| Compound | System | Functional | Remark | Result |
|---|---|---|---|---|
| otherwise clean 2×1 surface of fully strained Si₀.₅Ge₀.₅(001) on Si, in-plane strain −2.0% | reaction Si2H5* → SiH2* + SiH3* (decomposition of an adsorbed fragment; the group's SiH3 moves to a surface Si atom that is two bonds from its site, and its Si atom bonds to a surface Ge atom that is two bonds from its site) at the two atoms of one dimer (Si-Si2H5 and Si-H), 2.36 nm² simulation cell | HSE06-D3(BJ)//r2SCAN+rVV10 | not checked against measurements; one random arrangement of the alloy; the reference surface isn't in its lowest form | ΔEr to the product at the lowest-energy site found -0.80 eV |
| CCCC(CF₃)O* → CCCC(CF₂)O* + F* on Al/Cu-terminated θ-CuAl₂(101) | - | optB88-vdW//rev-vdW-DF2 | not checked against measurements; the surface itself rearranges | reaction energy for separately adsorbed reactants and products -1.15 eV |
| reaction HCl* → Cl* + H* on Si-terminated NbSi₂(101̄2) precovered with 13.7 F per nm² | periodic surface cell of 1.53 square nanometres | RPBE//rev-vdW-DF2 | not checked against measurements; the surface itself rearranges; may include a further rebuilding of the surface | reaction energy for separately adsorbed reactants and products -0.32 eV |
| the reaction CH2CN* → CHCN* + H* on Ni/Si-terminated NiSi(010) (axes b < a < c) | - | rev-vdW-DF2 | not checked against measurements | reaction energy for separately adsorbed reactants and products 0.40 eV |
| O* + NH* → N* + OH* on Rh(100) | - | r2SCAN+rVV10//rev-vdW-DF2 | not checked against measurements | reaction energy for separately adsorbed reactants and products 0.21 eV |
| the reaction SiHCl3* → SiHCl2* + Cl* on Si-terminated tetragonal WSi2(112) precovered with 4.8 CH3 per nm² | 1.24 nm² cell | r2SCAN+rVV10//rev-vdW-DF2 | not checked against measurements; the surface itself rearranges; the layer rearranges into a higher form than its reference, and a lower one may exist | reaction energy for separately adsorbed reactants and products 0.40 eV |
| clean Pt(111) | reaction OH* → O* + H* (ligand's decomposition on a metal; following H2O → OH* + H), 1.07 nm² simulation cell | rev-vdW-DF2//r2SCAN+rVV10 | not checked against measurements; its electronic state is in doubt | ΔE_rxn 0.29 eV; ΔEr to the product at the lowest-energy site found 0.03 eV |
| CHCHCCH(O)CH₂CH₂CC* dissociation to CCHCCH(O)CH₂CH₂CC* + H* at the (100) surface of iridium | - | RPBE//rev-vdW-DF2 | not checked against measurements | reaction energy for separately adsorbed reactants and products 0.32 eV |
| amorphous SiOCN (hydrogen content 11 at.%, cell composition Si₄₀O₄₀N₁₈C₁₀H₁₄) | reaction Si-O + HBr → Si-Br + H-O of one molecule with one Si-O bond, single 1.63 Å bond picked for low TS energy, attacked Si 4-fold coordinated by O, leaving O 2-fold coordinated by Si, bond angle at that O 144° | r2SCAN on r2SCAN+rVV10 geometries | the same calculation in r2SCAN+rVV10 missed its lab check on reaction energies; the glass is a bond-switching model | product-state energy with the free molecule plus empty glass as the zero of energy (negative = more stable) 0.16 eV |
| cyclo[C(CH₃)(SiH₃)CHCHCHCH]* → (MeCp)* + SiH₃* on the Si-terminated HfSi(210) surface (axes b < c < a) | - | optB88-vdW//rev-vdW-DF2 | not checked against measurements | reaction energy for separately adsorbed reactants and products -0.78 eV |
| elementary step SiHCl₃(ads) → SiHCl₂(ads) + Cl(ads) on Ni-terminated δ-Ni₂Si(100) (cell axes b < a < c) at Ni precoverage of 22.9 nm⁻² | periodic surface cell of 1.05 square nanometres | rev-vdW-DF2 | not checked against measurements; an adsorbed state may be short-lived; it may split as it lands | reaction energy for separately adsorbed reactants and products -2.22 eV |
| bond-breaking step that turns adsorbed CH₃CHCC into adsorbed CH₃CCC plus hydrogen adatom on Co/Si-terminated CoSi₂(110) | - | r2SCAN+rVV10//rev-vdW-DF2 | not checked against measurements | reaction energy for separately adsorbed reactants and products -0.24 eV |
| bond-breaking step that turns adsorbed HfBr₂ into adsorbed HfBr plus bromine adatom on Hf/N-terminated HfN(100) | - | r2SCAN+rVV10//rev-vdW-DF2 | this method puts whole depositions too far uphill | reaction energy for separately adsorbed reactants and products 0.70 eV |
| the reaction CH3NH2* → CH3NH* + H* on Al-terminated NiAl(100) | - | optB88-vdW//rev-vdW-DF2 | not checked against measurements | reaction energy for separately adsorbed reactants and products -0.98 eV |
| silicon (001)-2x1 passivated with hydrogen except at the sites involved | reaction GeCl3* + H* → GeCl2* + HCl(g) (elimination from an adsorbed fragment; the group's Cl leaves with the other site's H) at the two atoms of one dimer (Si-GeCl3 and Si-H), computational cell spanning 2.36 nm^2 | HSE06-D3(BJ)//r2SCAN+rVV10 | not checked against measurements | E_rxn to the separated products, at the best site found 2.12 eV |
| a-GeSe | reaction Ge-Se + NH3 → Ge-NH2 + H-Se of one molecule with one Ge-Se bond, for one 2.51 Å Ge–Se bond selected for low product energy, attacked Ge coordinated by 3 Se, leaving Se by 2 Ge, Ge–Se–Ge angle 101° | r2SCAN on r2SCAN+rVV10 geometries | the same calculation in r2SCAN+rVV10 missed its lab check on reaction energies; a learned potential made the glass; other bonds change too; the attacked bond doesn't fully break | product-state energy with the free molecule plus empty glass as the zero of energy (negative = more stable) 0.83 eV |
| reaction MoOCl₄* + SiI₃* → MoOCl₃* + SiClI₃* on the Si-terminated Mo₅Si₃(110) surface | - | rev-vdW-DF2 | this method puts whole depositions too far uphill; a bond is so stretched that an adsorbate may be little more than its pieces | reaction energy for separately adsorbed reactants and products -0.87 eV |
| CH₃Cl* dissociation to CH₃* + Cl* at the (111) surface of copper | - | r2SCAN+rVV10//rev-vdW-DF2 | not checked against measurements | reaction energy for separately adsorbed reactants and products -1.23 eV |
| reaction PH* → H* + P* on Al/Cu-terminated η2-CuAl(001) (axes b < c < a) | - | RPBE//rev-vdW-DF2 | not checked against measurements | reaction energy for separately adsorbed reactants and products -0.44 eV |
| elementary step Al(acac)(CH₃)* → Al(CH₃)* + acac* on Mo(111) | acac: acetylacetonate | r2SCAN+rVV10//rev-vdW-DF2 | this method puts whole depositions too far uphill | reaction energy for separately adsorbed reactants and products 0.22 eV |
| the reaction NO* → N* + O* on Si/Ti-terminated Ti5Si3(0001) | - | RPBE//rev-vdW-DF2 | not checked against measurements; the program warned about an electronic state; an adsorbed atom has sunk below the surface | reaction energy for separately adsorbed reactants and products -5.67 eV |
| amorphous SiO2 with 4.1 OH per nm² | reaction O-H* + O-TiI3* → (O)2TiI2* + HI (later ligand exchange; following O-H* + TiI4 → O-TiI3* + HI; the grafted Ti is bonded to one O and one OH of the surface), 1.45 nm² cell | ωB97M-V//r2SCAN+rVV10 | not checked against measurements; one patch of a glass that a learned potential made | reaction energy with products at infinite separation 0.36 eV; reaction energy ΔE before by-product desorption, products adsorbed 0.14 eV; desorption energy of the gaseous product 0.22 eV |
| surface reaction Si₃H₈* + Br* → SiH₃SiH₂SiH₂* + HBr* on an Mo/Si-terminated tetragonal MoSi₂(110) slab | - | RPBE//rev-vdW-DF2 | not checked against measurements; an adsorbate has partly split; a bond is so stretched that an adsorbate may be little more than its pieces | reaction energy for separately adsorbed reactants and products 1.12 eV |
| reaction TaHCp2* → TaH(Cp)* + (Cp)* on N-terminated ε-TaN(10-11) | - | rev-vdW-DF2 | this method puts whole depositions too far uphill; an adsorbate's ring lies on the surface, and has nearly left its metal | reaction energy for separately adsorbed reactants and products -0.65 eV |